r2SCAN+rVV10 with HSE06 band edges predicts that the interface between Cr(110) and SrHfO3(001) has a barrier height ΦBn of 1.17 eV. r2SCAN+rVV10 with HSE06 band edges gives Fm-3m TaN(100) on Cc Ga2Se3(010) (remark: this method failed a lab check: a barrier's change between two metals on one substrate) a barrier height ΦBn of 0.806 eV and a barrier height ΦBp of 1.25 eV. r2SCAN with HSE06 band edges gives BAs(001) contacted by RuO2 (remark: this method failed a lab check: a barrier's change between two contacts on one III–V crystal; this method failed a lab check: a barrier's change between two nitrides or other such compounds on Si or Ge) a barrier height ΦBn of 1.69 eV and a barrier height ΦBp of 0.0672 eV. r2SCAN+rVV10 with HSE06 band edges predicts that the interface between TiN(001) and LaScO3(100) has a barrier height ΦBn of 1.64 eV. r2SCAN+rVV10 with HSE06 band edges gives a hexagonal Cr2AlC(0001)/rhombohedral AgInO2(11-20) stack, lattice match 2 (remark: this method failed a lab check: a barrier's change between two metals on one substrate) a barrier height ΦBn of -0.114 eV and a barrier height ΦBp of 1.73 eV. r2SCAN+rVV10 with HSE06 band edges predicts that a rhombohedral Ni3S2(10-11)/rhombohedral Ca2PI(10-14) stack (remark: this method failed a lab check: a barrier's change between two metals on one substrate) has a barrier height ΦBn of 1.53 eV and a barrier height ΦBp of 0.791 eV. r2SCAN+rVV10 with HSE06 band edges predicts that a cubic Laves phase YPt2(110)/cubic AlSb(110) stack (remark: this method failed a lab check: a barrier's change between two metals on one substrate) has a barrier height ΦBn of 1.01 eV and a barrier height ΦBp of 0.542 eV. r2SCAN+rVV10 with HSE06 band edges gives a cubic Ir(100)/cubic CoCr2O4(100) stack (remark: this method failed a lab check: a barrier's change between two metals on one substrate) a barrier height ΦBn of 1.67 eV and a barrier height ΦBp of 2.18 eV. r2SCAN with HSE06 band edges predicts that Ga2AsP(110) contacted by PdSi (remark: this method failed a lab check: a barrier's change between two contacts on one III–V crystal; this method failed a lab check: a barrier's change between two nitrides or other such compounds on Si or Ge) has a barrier height ΦBn of 1.16 eV and a barrier height ΦBp of 0.650 eV. r2SCAN+rVV10 with HSE06 band edges predicts that a cubic LiZn(111)/t-ZrO2(101) stack (remark: this method failed a lab check: a barrier's change between two metals on one substrate) has a barrier height ΦBn of 1.25 eV and a barrier height ΦBp of 4.44 eV. r2SCAN+rVV10 with HSE06 band edges gives Cmcm SrSn(111) on F-43m SiGe(110) (remark: this method failed a lab check: a barrier's change between two metals on one substrate) a barrier height ΦBn of 0.932 eV and a barrier height ΦBp of 0.0763 eV. r2SCAN+rVV10 with HSE06 band edges predicts that a hexagonal Zr3Al3C5(0001)/cubic BP(111)B stack (remark: this method failed a lab check: a barrier's change between two metals on one substrate) has a barrier height ΦBn of 0.809 eV and a barrier height ΦBp of 1.14 eV. r2SCAN+rVV10 with HSE06 band edges predicts that a face-centered cubic Pt(110)/cubic AlP(110) stack (remark: this method failed a lab check: a barrier's change between two metals on one substrate) has a barrier height ΦBn of 0.840 eV and a barrier height ΦBp of 1.43 eV. r2SCAN+rVV10 with HSE06 band edges gives a cubic LaSn3(111)/palmierite-type Sr3V2O8(0001) stack (remark: this method failed a lab check: a barrier's change between two metals on one substrate) a barrier height ΦBn of 0.535 eV and a barrier height ΦBp of 4.70 eV. r2SCAN+rVV10 with HSE06 band edges gives an α-Ta(110)/rhombohedral Al2O3(01-12) stack, lattice match 4 (remark: this method failed a lab check: a barrier's change between two metals on one substrate) a barrier height ΦBn of 3.32 eV and a barrier height ΦBp of 4.88 eV. r2SCAN+rVV10 with HSE06 band edges gives a hcp Er(0001)/chalcopyrite CuInTe2(103) stack (remark: this method failed a lab check: a barrier's change between two metals on one substrate; 4f levels left out) a barrier height ΦBn of 0.250 eV and a barrier height ΦBp of 0.582 eV. r2SCAN+rVV10 with HSE06 band edges predicts that a tetragonal TiGa3(101)/tetragonal LaOF(101) stack (remark: this method failed a lab check: a barrier's change between two metals on one substrate) has a barrier height ΦBn of 2.92 eV and a barrier height ΦBp of 3.47 eV. r2SCAN+rVV10 with HSE06 band edges predicts that a cubic PrH2(111)/rhombohedral KNdTe2(10-14) stack (remark: this method failed a lab check: a barrier's change between two metals on one substrate; 4f levels left out) has a barrier height ΦBn of 0.106 eV and a barrier height ΦBp of 1.48 eV. r2SCAN+rVV10 with HSE06 band edges predicts that a hexagonal TaS2(0001)/hexagonal CdSe(0001)A stack (remark: this method failed a lab check: a barrier's change between two metals on one substrate) has a barrier height ΦBn of 1.30 eV and a barrier height ΦBp of 0.156 eV. r2SCAN with HSE06 band edges predicts that Ge(100) contacted by ErSi (remark: this method failed a lab check: a barrier's change between two contacts on one III–V crystal; this method failed a lab check: a barrier's change between two nitrides or other such compounds on Si or Ge; 4f levels left out) has a barrier height ΦBn of 0.401 eV and a barrier height ΦBp of 0.251 eV. r2SCAN+rVV10 with HSE06 band edges gives the interface between Ir(111) and WO3(−101) a barrier height ΦBn of 0.0987 eV. r2SCAN+rVV10 with HSE06 band edges predicts that a CuAu-type NbIr(101)/orthorhombic SrCaGe(001) stack (remark: this method failed a lab check: a barrier's change between two metals on one substrate) has a barrier height ΦBn of 0.538 eV and a barrier height ΦBp of 0.318 eV. r2SCAN+rVV10 with HSE06 band edges predicts that a NaCl-type PaN(111)/wurtzite-stannite Cu2ZnSiS4(010) stack (remark: this method failed a lab check: a barrier's change between two metals on one substrate) has a barrier height ΦBn of 1.16 eV and a barrier height ΦBp of 1.54 eV. r2SCAN+rVV10 with HSE06 band edges predicts that a bcc Cr(100)/cubic SrZrO3(100) stack (remark: this method failed a lab check: a barrier's change between two metals on one substrate) has a barrier height ΦBn of 0.720 eV and a barrier height ΦBp of 4.13 eV. r2SCAN+rVV10 with HSE06 band edges gives a tetragonal CoPt(101)/trigonal Rb2PtC2(11-20) stack, lattice match 2 (remark: this method failed a lab check: a barrier's change between two metals on one substrate) a barrier height ΦBn of 0.827 eV and a barrier height ΦBp of 0.661 eV. r2SCAN with HSE06 band edges gives Si(100) contacted by PdGe a barrier height ΦBn of 0.617 eV and a barrier height ΦBp of 0.502 eV. r2SCAN+rVV10 with HSE06 band edges gives a fcc Ni(111)/cubic GaN(111)A stack (remark: this method failed a lab check: a barrier's change between two metals on one substrate) a barrier height ΦBn of 1.30 eV and a barrier height ΦBp of 1.71 eV. In experiments on Ni on GaN, the Schottky barrier for electrons is 0.87 eV (film, 7.1e+15 carriers per cm³, n-type, 100 um diode, ideality factor 1.01, forward I-V) and the Schottky barrier for holes is 2.4 eV (chemically cleaned, air-exposed surface, I-V). r2SCAN+rVV10 with HSE06 band edges gives Fm-3m DyH2(111) on R-3c CaCO3(10-14) (remark: this method failed a lab check: a barrier's change between two metals on one substrate; 4f levels left out) a barrier height ΦBn of 1.82 eV and a barrier height ΦBp of 5.31 eV. r2SCAN+rVV10 with HSE06 band edges predicts that a face-centered cubic Ag(100)/trigonal La2O2Se(01-11) stack (remark: this method failed a lab check: a barrier's change between two metals on one substrate) has a barrier height ΦBn of 1.32 eV and a barrier height ΦBp of 1.94 eV. r2SCAN+rVV10 with HSE06 band edges gives Pnma NiGe(001) on R-3m KNdS2(10-14) (remark: this method failed a lab check: a barrier's change between two metals on one substrate; 4f levels left out) a barrier height ΦBn of 0.724 eV and a barrier height ΦBp of 2.35 eV. r2SCAN+rVV10 with HSE06 band edges predicts that an orthorhombic Ti6Ge5(010)/monoclinic As2Te3(100) stack (remark: this method failed a lab check: a barrier's change between two metals on one substrate) has a barrier height ΦBn of 0.644 eV and a barrier height ΦBp of 0.0212 eV. r2SCAN+rVV10 with HSE06 band edges gives single-layer Sb2Te3/In(101) (remark: this method failed a lab check: a barrier's change between two contacts, against spectra) a barrier height ΦBn of -0.263 eV and a barrier height ΦBp of 0.997 eV.